First-principles data

reaction Co(tmeda)Cl* → CoCl* + tmeda* on Co(0001), tmeda: tetramethylethylenediamine
functional: harmonic transition-state theory on optB88-vdW//rev-vdW-DF2
remark: the same calculation in rev-vdW-DF2 missed its lab check on barriers; no saddle, and the path may rise further
log10 of the site-normalized backward rate constant in s⁻¹ at unit coverages, 300 °C: 8.8

scission of surface-bound SiH$_3$SiH$_2$SiH$_2$ into surface-bound SiH$_2$SiH$_2$ and SiH$_3$ on the Co/Si termination of CoSi$_2$(110)
functional: harmonic transition-state theory on rev-vdW-DF2
remark: this method missed its lab check on barriers; the barrier may be far too high, as the path may not begin at the reactant's lowest pose; no saddle, as the path falls straight to the products
log10 of the site-normalized backward rate constant in s⁻¹ at unit coverages, 300 °C: 1.4

reaction Ru(cyclo[CH2CHCHCHCHCH])(cymene)* → Ru(cymene)* + cyclo[CH2CHCHCHCHCH]* on Ru(10-11), cymene: p-cymene
functional: harmonic transition-state theory on optB88-vdW//rev-vdW-DF2
remark: the same calculation in rev-vdW-DF2 missed its lab check on barriers; only an estimate, as no saddle converged
log10 of the site-normalized backward rate constant in s⁻¹ at unit coverages, 300 °C: 5.6

elementary step Si$_2$H$_6$(ads) + I(ads) → SiH$_3$SiH$_2$(ads) + HI(ads) on Si-terminated Mo$_3$Si(110) at a precoverage of 5.9 I nm⁻², supercell area of 1.35 nm²
functional: harmonic transition-state theory on r²SCAN+rVV10//rev-vdW-DF2
remark: the same calculation in rev-vdW-DF2 missed its lab check on clean surfaces' barriers; the barrier may be too high, as the path starts above the reactants' lowest state; the layer rearranges into a higher form than its reference, and a lower one may exist
log10 of the site-normalized backward rate constant in s⁻¹ at unit coverages, 300 °C: 0.3

reaction Al(EtCp)Cl* → Al(EtCp)* + Cl* on Al/Ru-terminated RuAl(110)
functional: harmonic transition-state theory on r²SCAN+rVV10//rev-vdW-DF2
remark: the same calculation in rev-vdW-DF2 missed its lab check on barriers; the slab's lower magnetic state isn't used
log10 of the site-normalized backward rate constant in s⁻¹ at unit coverages, 300 °C: 9.7

reaction SiH3CH3* → SiH2CH3* + H* on Si-terminated MnP-type RhSi(011) (axes b < a < c) precovered with 4.4 CH2CHCH2 per nm², supercell area of 1.58 nm²
functional: harmonic transition-state theory on RPBE//rev-vdW-DF2
remark: the barrier may be too high, as the path starts above the reactants' lowest state; the saddle is mainly another motion than the bond's breaking
log10 of the site-normalized backward rate constant in s⁻¹ at unit coverages, 300 °C: -0.4
log10(reaction probability per collision from the gas) at 300 °C, site blocking by the layer ignored: -23.3

the reaction ZrCp2* → Zr(cyclo[CCHCHCHCH])(Cp)* + H* on Al-terminated D023-ZrAl3(110)
functional: harmonic transition-state theory on optB88-vdW//rev-vdW-DF2
remark: the same calculation in rev-vdW-DF2 missed its lab check on barriers; an adsorbate's ring lies on the surface, and has nearly left its metal
log10 of the site-normalized backward rate constant in s⁻¹ at unit coverages, 300 °C: 1.3

the reaction CH3CH2OH* → CH2CH2OH* + H* on Mo(110) precovered with 1.7 PhEt per nm², 1.75 nm² cell, PhEt: ethylbenzene
functional: harmonic transition-state theory on RPBE//rev-vdW-DF2
remark: the search may have missed a lower arrangement of the layer
log10 of the site-normalized backward rate constant in s⁻¹ at unit coverages, 300 °C: 3.3

Ti$_5$Si$_3$(0001), Si/Ti-terminated: cyclo[CH$_2$CH$_2$CH$_2$CH$_2$CH$_2$]* → cyclo[CH$_2$CH$_2$CH$_2$CH$_2$CH]* + H*
functional: harmonic transition-state theory on RPBE//rev-vdW-DF2
remark: the program warned about an electronic state
log10 of the site-normalized backward rate constant in s⁻¹ at unit coverages, 300 °C: -4.2
log10 of the reactive sticking coefficient at 300 °C: -11.1

the reaction Ir(EtCp)(chd)* + O* → Ir(cyclo[C(CHCH3)CHCHCHCH])(chd)* + OH* on Ir(111), chd: 1,3-cyclohexadiene
functional: harmonic transition-state theory on rev-vdW-DF2
remark: this method missed its lab check on barriers; an adsorbate's ring lies on the surface, and has nearly left its metal
log10 of the site-normalized backward rate constant in s⁻¹ at unit coverages, 300 °C: -19.4

Si$_2$H$_6$* → 2 SiH$_3$* on Si-terminated tetragonal MoSi$_2$(112) with 6.5 Br/nm² preadsorbed, supercell area of 1.24 nm²
functional: harmonic transition-state theory on rev-vdW-DF2
remark: this method missed its lab check on clean surfaces' barriers; the surface itself rearranges; the layer rearranges into a higher form than its reference, and a lower one may exist; the layer has a lower arrangement that the search missed; DFT didn't follow the whole path
log10 of the site-normalized backward rate constant in s⁻¹ at unit coverages, 300 °C: -2.3

elementary step Si$_2$H$_6$_ad → 2 SiH$_3$_ad on Rh(211) with a Cl precoverage of 5.6 × 10¹⁴ atoms/cm², supercell area of 1.07 nm²
functional: harmonic transition-state theory on RPBE//rev-vdW-DF2
remark: an adsorbed state may be short-lived; the path may rise further; only an estimate, as no saddle converged
log10 of the site-normalized backward rate constant in s⁻¹ at unit coverages, 300 °C: -14.2